Computed values

[HSE06 on r2SCAN geometries] amorphous InZnO_x (In/Zn = 1/1), O atom (bonded to 1 In and 3 Zn; 3.10 Å from the defect) at interstitial H (charge +1; as a hydroxyl; nearest metals Zn at 2.5 Å, Zn at 2.5 Å, In at 2.6 Å, Zn at 2.9 Å and Zn at 2.9 Å) (remark: such values missed their lab check; a learned potential made the glass): ¹⁷O quadrupolar coupling constant C_Q = 3.31 MHz
[r2SCAN with semicore states] amorphous phase of In-Ga-Zn-O with 1:2:1 cation stoichiometry, O atom (bonded to 1 In, 1 Ga and 2 Zn at 1.86 to 2.15 Å), sample 5, generated by quenching, no defect introduced (remark: such values missed their lab check; a learned potential made the glass): ¹⁷O quadrupolar coupling constant C_Q = -2.89 MHz